Calculated properties

Calculations on Ru(i) in diamond cubic Si with HSE06 yield a transition level above valence band (+1/0) of 0.14 eV, a transition level below conduction band (+1/0) of 1.01 eV, a transition level above valence band (0/-1) of 1.13 eV and a transition level below conduction band (0/-1) of 0.01 eV. When Si (Fd-3m) is measured, the defect level above the valence band is 0.26 eV (for Ru, donor, interstitial (uncertain)), the defect level below the conduction band is 0.22 eV (for Ru, acceptor, interstitial) and the defect level below the conduction band is 0.14 eV (single crystal, for Ru, acceptor, interstitial, DLTS).
Calculations on PuBr3-type NdBr3 with r2SCAN+rVV10 and r2SCAN yield a hole polaron mass of 2.2 m_e.
With HSE06 + spin-orbit coupling, we obtain for Al0.625Ga0.375N/In0.1875Al0.8125N on GaN(0001) (remark: this method failed a lab check: barrier for holes) a hole barrier from the first layer into the second of 0.024 eV.
Calculations on NiPd3 (space group Pnnm) with r2SCAN + spin-orbit coupling yield a magnetic anisotropy constant of 0.43 MJ/m³, a magnetic anisotropy energy of 0.15 meV per magnetic atom, a magnetic anisotropy field of 2.6 T, a magnetic hardness parameter of 1.78 and a bound on the energy product of 34 kJ/m³.
Calculations on MnRu2 (space group Cmcm) with r2SCAN yield a Curie Weiss temperature of -236 K.
With r2SCAN, we obtain for CePt (space group Cmcm) a field gradient Vzz (Pt) of 18.2 ×10²¹ V/m² and a field gradient's asymmetry (Pt) of 0.53.
With r2SCAN shifted to the HSE06 gap, we obtain for RbC3O3 (space group C2/m) a direct absorption at 589 nm of 56 per μm.
Calculations on TiMnCo2Ir2In2 (space group P-4m2) with r2SCAN + spin-orbit coupling yield a magnetic anisotropy constant of 2.31 MJ/m³, a magnetic anisotropy energy of 0.57 meV per magnetic atom, a magnetic anisotropy field of 11 T, a magnetic hardness parameter of 3.13 and a bound on the energy product of 59 kJ/m³.
With r2SCAN + spin-orbit coupling, we obtain for Zr2VNi (space group P4/mmm) an orbital moments (spins along c, Ni) of 0.015 μB and an orbital moments (spins along a, Ni) of 0.018 μB.
Calculations on Mn(In) in In2AlSb3 (space group I-4m2) (at the defect's most favorable μ limit) with r2SCAN+rVV10 with HSE06 band edges yield a formation energy with Fermi level at valence band top (charge 0) of 0.98 eV and a formation energy with Fermi level at valence band top (charge -1) of 1.10 eV.
Calculations on LaBN2 (space group P-1) with GW (G0W0@r2SCAN) yield a theoretical band gap of 3.38 eV.
With r2SCAN, we obtain for Ti2O(PO4)2 (space group P-1) (evaluated at temperature T = 600 K) a lattice thermal conductivity within one 100 nm grain (a) of 2.0 W/(m K), a lattice thermal conductivity within one 100 nm grain (b) of 1.6 W/(m K) and a lattice thermal conductivity within one 100 nm grain (c) of 2.1 W/(m K).
Calculations on the 193Ir Mössbauer resonance in In12Ga4Ir2O15 (space group Pnn2) with r2SCAN yield a quadrupole splitting (Ir) of -1.25 mm/s, a field gradient Vzz (Ir) of -7.09 ×10²¹ V/m² and a field gradient's asymmetry (Ir) of 0.97.
Calculations on Co21Sn2B6 (space group Fm-3m) with r2SCAN yield a highest phonon frequency of 566 cm-1 and a widest phonon gap of 111 cm-1.
With r2SCAN, we obtain for the 197Au Mössbauer spectrum of HgAu2F8 (space group P4/mcc) a quadrupole splitting (Au) of -2.36 mm/s, a field gradient Vzz (Au) of -22.2 ×10²¹ V/m² and a field gradient's asymmetry (Au) of 0.14.
With r2SCAN with HSE06 band edges, we obtain for Nb(i) in beta-BiNbO4 (at the defect's most favorable μ limit) (remark: further charges may be stable) a formation energy with Fermi level in mid gap of 1.33 eV.